Computed values

Ca2Pd4AuAs3 (P-4m2, #115) was studied in r2SCAN, where its ħω_p equals 4.34 eV, its square root of the mean-square Fermi velocity equals 4.91 ×10⁵ m/s, its bulk resistivity × electron mean free path equals 13.4 ×10⁻¹⁶ Ω m², its minimum plasma frequency equals 3.83 eV, its maximum plasma energy ħω_p equals 4.57 eV and its best-axis ρλ equals 12.4 ×10⁻¹⁶ Ω m². Within r2SCAN, Sr2NiCuN (P4/mmm, #123) is found to have a ħω_p of 3.59 eV, a square root of the mean-square Fermi velocity of 4.59 ×10⁵ m/s, a bulk resistivity × electron mean free path of 19.0 ×10⁻¹⁶ Ω m², a minimum plasma frequency of 2.76 eV, a maximum plasma energy ħω_p of 4.84 eV and a best-axis ρλ of 10.8 ×10⁻¹⁶ Ω m². Within r2SCAN, Ta2Mo4Ga3C3 (C2/c, #15) is found to have a ħω_p of 3.54 eV, a square root of the mean-square Fermi velocity of 3.23 ×10⁵ m/s, a bulk resistivity × electron mean free path of 14.2 ×10⁻¹⁶ Ω m², a minimum plasma frequency of 1.92 eV, a maximum plasma energy ħω_p of 4.26 eV and a best-axis ρλ of 10.3 ×10⁻¹⁶ Ω m². Within r2SCAN, NbVCP (P-6m2, #187) is found to have a ħω_p of 4.09 eV, a square root of the mean-square Fermi velocity of 4.66 ×10⁵ m/s, a bulk resistivity × electron mean free path of 14.2 ×10⁻¹⁶ Ω m², a minimum plasma frequency of 4.04 eV, a maximum plasma energy ħω_p of 4.12 eV and a best-axis ρλ of 13.7 ×10⁻¹⁶ Ω m². ordered NbW0.2Mo0.8 (P4/mmm, #123) was studied in r2SCAN, where its ħω_p equals 7.87 eV, its square root of the mean-square Fermi velocity equals 8.48 ×10⁵ m/s, its bulk resistivity × electron mean free path equals 7.10 ×10⁻¹⁶ Ω m², its minimum plasma frequency equals 7.42 eV, its maximum plasma energy ħω_p equals 8.08 eV and its best-axis ρλ equals 6.72 ×10⁻¹⁶ Ω m². Sr2MgIr2 (Immm, #71) was studied in r2SCAN, where its ħω_p equals 3.73 eV, its square root of the mean-square Fermi velocity equals 4.91 ×10⁵ m/s, its bulk resistivity × electron mean free path equals 19.0 ×10⁻¹⁶ Ω m², its minimum plasma frequency equals 2.67 eV, its maximum plasma energy ħω_p equals 4.99 eV and its best-axis ρλ equals 11.5 ×10⁻¹⁶ Ω m². Ca6Au5Zn (Immm, #71) was studied in r2SCAN, where its ħω_p equals 5.53 eV, its square root of the mean-square Fermi velocity equals 6.38 ×10⁵ m/s, its bulk resistivity × electron mean free path equals 11.5 ×10⁻¹⁶ Ω m², its minimum plasma frequency equals 5.13 eV, its maximum plasma energy ħω_p equals 5.84 eV and its best-axis ρλ equals 10.2 ×10⁻¹⁶ Ω m². Within r2SCAN, CrIrGa2 (Fm-3m) is found to have a ħω_p of 4.22 eV, a square root of the mean-square Fermi velocity of 4.79 ×10⁵ m/s, a bulk resistivity × electron mean free path of 17.2 ×10⁻¹⁶ Ω m² and a transport spin polarization of 18 %. Within r2SCAN, La2Pd4AgZn3 (P-4m2) is found to have a ħω_p of 4.20 eV, a square root of the mean-square Fermi velocity of 5.41 ×10⁵ m/s, a bulk resistivity × electron mean free path of 16.5 ×10⁻¹⁶ Ω m², a minimum plasma frequency of 4.13 eV, a maximum plasma energy ħω_p of 4.32 eV and a best-axis ρλ of 15.4 ×10⁻¹⁶ Ω m². Pd5ZnIn4 (P4/mmm, #123) was studied in r2SCAN, where its ħω_p equals 6.95 eV, its square root of the mean-square Fermi velocity equals 9.84 ×10⁵ m/s, its bulk resistivity × electron mean free path equals 10.2 ×10⁻¹⁶ Ω m², its minimum plasma frequency equals 6.43 eV, its maximum plasma energy ħω_p equals 7.19 eV and its best-axis ρλ equals 9.32 ×10⁻¹⁶ Ω m². Within r2SCAN, Pd2Pt2Au3 (C2/m, #12) is found to have a ħω_p of 4.83 eV, a square root of the mean-square Fermi velocity of 3.89 ×10⁵ m/s, a bulk resistivity × electron mean free path of 9.84 ×10⁻¹⁶ Ω m², a minimum plasma frequency of 4.37 eV, a maximum plasma energy ħω_p of 5.42 eV and a best-axis ρλ of 7.54 ×10⁻¹⁶ Ω m². Within r²SCAN+rVV10, Nb2IrS6 (C2/m, #12) is found to have a ħω_p of 2.15 eV, a square root of the mean-square Fermi velocity of 4.66 ×10⁵ m/s, a bulk resistivity × electron mean free path of 49.4 ×10⁻¹⁶ Ω m², a minimum plasma frequency of 0.32 eV, a maximum plasma energy ħω_p of 3.69 eV and a best-axis ρλ of 16.9 ×10⁻¹⁶ Ω m².